The reaction O-H* + Co(iPr-amd)2 → O-Co(iPr-amd)* + HiPr-amd (Co(iPr-amd)2 = bis(N,N'-diisopropylacetamidinato)cobalt) at a full inhibitor layer of (dimethylamino)trimethylsilane (bound by SiMe3(NMe2) + H* → SiC3H9* + C2H7N; 2.8 per nm²), less one molecule per cell, on amorphous SiO$_{2}$ with 4.1 OH/nm² (1.45 nm² supercell, gas pressure 10 Pa) was studied in transition-state theory on r2SCAN+rVV10 (remark: not checked against measurements; one patch of a glass that a learned potential made; the slab has a lower form; with estimated vibrations), where its log10 of the rate constant of desorption of the gaseous product in s⁻¹ (250 °C) equals 7.7 and its log10 of the reaction probability per collision (250 °C) equals -5.3.

The reaction O-H* + HfCp(OMe)3 → O-Hf(OMe)3* + CpH (HfCp(OMe)3 = (cyclopentadienyl)trimethoxohafnium) at a full inhibitor layer of (dimethylamino)trimethylsilane (bound by SiMe3(NMe2) + H* → SiC3H9* + C2H7N; 2.5 per nm²), less one molecule per cell, on amorphous HfO$_{2}$ with 6.7 OH/nm² (A = 1.19 nm² per cell) was studied in rev-vdW-DF2//r2SCAN+rVV10 (remark: not checked against measurements; one patch of a glass that a learned potential made), where its transition-state energy (relative to the separated reactants) equals -0.22 eV, its activation barrier (from the adsorbed state) equals 0.97 eV, its shift of the transition-state energy by the inhibitor (inhibited less uninhibited surface, each at its best site) equals 1.06 eV, its reaction energy (from the separated reactants to the adsorbed products) equals -1.77 eV and its reaction energy (from the separated reactants to the separated products) equals -1.34 eV.

The reaction Mo(CO)6 → Mo(CO)5* + CO on TiN(111) fully covered by NH groups sitting where the next N atoms would be (0.93 nm² supercell, gas pressure 10 Pa) was studied in transition-state theory on optB88-vdW//r2SCAN+rVV10 (remark: r2SCAN+rVV10 missed its lab check on sticking probabilities; a lower path may exist), where its log10 of the net rate per site in s⁻¹, ignoring competing reactions (150 °C) equals -7.7, its log10 of the net rate per site in s⁻¹, ignoring competing reactions (250 °C) equals -6.0, its log10 of the net rate per site in s⁻¹, ignoring competing reactions (350 °C) equals -4.9 and its log10 of the net rate per site in s⁻¹, ignoring competing reactions (450 °C) equals -4.0.